Calculated properties

Crystal; Symmetry; System; Functional; Remark; Result
Au4ScY3; P4/mmm, No. 123; -; PET-OMat-S (machine-learned potential); -; bulk modulus 86 GPa
ZnIrTiMg; F-43m, No. 216; -; PBEsol; without LO-TO splitting; highest optical phonon frequency at Γ 316 cm⁻¹
Ti6Si2C; P-62m, No. 189; -; MACE-MPA-0 (machine-learned potential); -; bulk modulus 142 GPa
Pb3Sn2Si3; Cmm2, No. 35; -0.5% (001) biaxial strain; vdW-DF-cx; -; cell volume per atom 31 Å³ per atom